Calculated properties

- Th₂NiSi₂ (space group C2/m, monoclinic): r²SCAN density 8.94 g/cm^3, energy relative to competing phases 20 meV atom⁻¹, cohesion energy 5.98 eV/atom, D(E_F) 0.51 per eV per atom
- Tb₂FeGa₆ (space group Fm3̄m, cubic): r²SCAN density 8.10 g/cm^3, energy relative to competing phases 11 meV atom⁻¹, D(E_F) 0.31 per eV per atom
- Cs₃MnH₅ (space group I4/mcm, tetragonal): r²SCAN bulk modulus K 13 GPa
- kesterite copper zinc silicon selenide: r²SCAN+rVV10 average volume per atom 20.9 A^3/atom